1. Ti₄CoSn (101) surface [P4/mcc], 6.0 Å film: PBEsol work function 4.03 eV
2. Ga2TeSe [P3m1], sheet, 3 layers: r2SCAN+D3(BJ) energy of cleavage 0.27 J/m2
3. La₅FeAg₂ [Pbam]: r2SCAN (remark: doubtful: it includes the strain energy of another functional's geometry) formation enthalpy -0.02 eV per atom
4. ordered In₀.₈Al₀.₂P₀.₄As₀.₆ [Imm2], neutral point defect As_In (site 3 of 4), 30-atom cell, from the pure elements: MACE-MPA-0 (machine-learned potential) defect formation enthalpy ΔHf 1.43 eV